crystal	symmetry	method	formation enthalpy [eV/atom]
Ba2CaSi6	R-3	r2SCAN	-0.40